amorphous InGaZnO4, Zn atom (bonded to 4 O at 1.92 to 2.07 Å), defect-free, quenched sample 3 | r²SCAN (remark: such values missed their lab check; a learned potential made the glass) | quadrupole coupling C_Q of ⁶⁷Zn: -14.5 MHz | field-gradient asymmetry η: 0.38